{"formula": "Sr4Sn3O10", "sg": "I4/mmm, #139", "case": "(100) biaxial strain, ε = +2.4%", "xc": "r²SCAN+rVV10", "calculated bandgap energy [eV]": 2.23}